Calculated properties

rVV10 run on GeC in P2/m, no. 10, isolated sheet, 2 layers finished: mean distance to the nearest neighbour = 1.677 Å, height between the outermost atoms = 9.758 Å, mean spacing of the layers = 6.345 Å
r2SCAN+rVV10 run on ScZr3In3 in P63/m, no. 176 finished: volume = 22 Å³/atom